Calculated properties

According to revPBE, a sheet of GeCrTe3 (remark: doubtful: it includes the strain energy of another functional's geometry) has a ΔE_f of -0.2 eV/atom. At the PET-OMat-S (machine-learned potential) level, a 2D sheet of MoWNbS6 (Cm) (1 layer thick) (remark: doubtful: it includes the strain energy of another functional's geometry) shows a ΔE_f of -0.9 eV/atom.